Calculated properties

TiNbRh6In4 (Cmmm) was studied in PET-MAD-S 1.6 (machine-learned potential) (remark: doubtful: it relaxed to a cell whose proportions differ from the given one's by over 8%; without LO-TO splitting), where its highest optical phonon frequency at Γ equals 262 cm⁻¹.
Within MACE-MPA-0 (machine-learned potential), BaAuZn2Si (I4mm) (remark: without LO-TO splitting) is found to have a highest optical phonon frequency at Γ of 215 cm⁻¹.